First-principles data

| crystal | case | functional | remark | result |
|---|---|---|---|---|
| In2O3 (Ia-3) with P on 3.12% of the In sites (9.5×10²⁰ cm⁻³) | periodic array of neutral dopants, site beside 6 O, at the undoped r2SCAN lattice, site symmetry 2, no spin-orbit coupling | r2SCAN | the same calculation in HSE06 missed its lab check | calculated Eg(charged) − Eg(neutral) for the undoped host with as many extra electrons in jellium -0.042 eV; increase in the absorption threshold energy on adding the same number of electrons to the undoped host in jellium 1.684 eV; electron optical mass in the jellium-doped pure host at equal carrier density 0.462 m_e; unscreened ωp of the jellium-compensated pristine host at equal electron concentration 2.39 eV |
| Zn-site-doped ZnTe (F-43m) with 5.6×10²⁰ Li atoms per cm³ (3.12% of that sublattice) | periodically repeated neutral impurity, at the pure host's r2SCAN+rVV10 lattice constants, SOC not included | TASK on r2SCAN geometries | the same calculation in HSE06 missed its lab check | calculated change in Eg on adding as many holes to the undoped host in jellium 0.012 eV; optical bandgap increase of the undoped host with as many holes in a homogeneous neutralizing background 0.293 eV; optical effective mass of the undoped host with the same number of holes in a jellium background 0.520 m_e; bare plasma energy of the undoped host with the same number of holes in jellium 1.21 eV |